Calculated properties

We ran HISS on Co8Au (001) (No. 139) (5.3-Å-thick slab) and found that its computed Eg is 0.00 eV.